## orthorhombic CrNb5 (space group Cmmm)
hybrid DFT (HSE06) results
wavenumber of the lowest-lying optical phonon at the Brillouin zone centre (negative if imaginary): 120.8 cm-1

## tetragonal ZnZrSc2 (space group P4/mmm)
rev-vdW-DF2 results
remark: doubtful
mean Fermi velocity ⟨vF⟩: 2.355 10⁵ m/s

## trigonal Ga2In2PSb3 (space group P3m1)
vdW-DF2 results
volume: 34.0 Å3/atom

## TaB (space group Cmcm)
PET-OMAD-S (machine-learned potential) results
wavenumber of the lowest-lying optical phonon at the Brillouin zone centre (negative if imaginary): 161.9 cm-1

## monoclinic TiVZr2Si4 (space group Pm)
DFT (PBEsol) results
calculated band gap: 0.00 eV

## rhombohedral GaCuPtLa (space group R3m)
hybrid DFT (HSE06) results
density of states within about 0.2 eV of the Fermi energy: 0.442 states/eV per atom
mean Fermi velocity ⟨vF⟩: 6.344 10⁵ m/s

## tetragonal BiTaTi2 (space group P4/mmm)
DFT (PBEsol) results
volume: 18.4 Å3/atom

## monoclinic Ba2CN2Br2 (space group C2/m), -1.5% (001) biaxial strain, out-of-plane dimension fixed
DFT (PBEsol) results
remark: without LO-TO splitting
highest phonon wavenumber at q = 0 (without LO–TO splitting): 1999 cm-1

## orthorhombic AlCo3Ti2 (space group Cmmm)
PET-OMat-S (machine-learned potential) results
isotropic shear modulus μ (Hill approximation): 78.66 GPa
isotropic Young's modulus in the Voigt–Reuss–Hill (VRH) scheme: 203.2 GPa
ν (Hill average): 0.292
polycrystalline longitudinal sound velocity: 6.414 km/s
polycrystalline shear wave velocity: 3.477 km/s
Debye temperature ΘD from the average sound velocity: 494.6 K

## PbSn2ZnTe4 (space group C2/m)
DFT (r2SCAN) results
E_f: -0.28 eV/atom

## monoclinic Bi2Ni (space group C2/m)
HSEsol results
density of states within about 0.2 eV of the Fermi energy: 0.359 states/eV per atom

## monoclinic AlWS4 (space group P21/c)
hybrid DFT (HSE06) results
remark: doubtful: a missing or small moment may come from starting with too little spin, or none
calculated band gap: 0.00 eV

## HgPbS2 (space group P-4m2)
DFT (PBEsol) results
calculated band gap: 0.46 eV

## cubic NbHf (space group Fd-3m)
MS0 results
density of states within about 0.2 eV of the Fermi energy: 1.549 states/eV per atom
mean Fermi velocity ⟨vF⟩: 4.457 10⁵ m/s

## orthorhombic AgZn3 (space group Cmmm)
DFT (r2SCAN) results
electron-phonon coupling strength λ: 0.441
electronic mean free path at T = 300 K: 15.37 nm
measured: Ag0.25Zn0.75 (alloy, P63/mmc): electron–phonon coupling constant 0.312

## rhombohedral InScY2N4 (space group R3m)
DFT (PBEsol) results
hole effective mass (harmonic mean over directions): 0.421 m_0

## rhombohedral MgGeN2 (space group R-3m)
HSE06+BSE results
n_BSE(589 nm): 2.513

## rhombohedral Ga2CaAs2O7 (space group R32)
DFT (PBEsol) results
E_f: -1.86 eV/atom

## rhombohedral ZnPt3CaSr (space group R3m), pressurized to 20 GPa
DFT (r2SCAN) results
lattice parameter a: 5.402 Å
c lattice constant: 11.97 Å
density: 12.82 g/cm³
⟨dNN⟩: 2.670 Å
distance from platinum to the closest atom in its first coordination shell: 2.530 Å
first-shell Pt bond distance (max.): 3.090 Å

## InAl3SbAs3 (space group Pm)
AFQMC results
E_coh: 3.586 eV/atom

## Hf3Se3S2Te (space group P1)
hybrid DFT (HSE06) results
calculated band gap: 1.09 eV

## trigonal Sn3Ti2S7Se3 (space group P3m1)
MACE-MPA-0+D3(BJ) (machine-learned potential) results
volume: 21.9 Å3/atom

## orthorhombic CGe (space group I212121)
PET-MAD-S 1.6 (machine-learned potential) results
volume: 12.3 Å3/atom

## monoclinic CdAg2SiS3Se (space group Cm)
HLE16 results
calculated lowest direct band-gap energy E_dir: 2.241 eV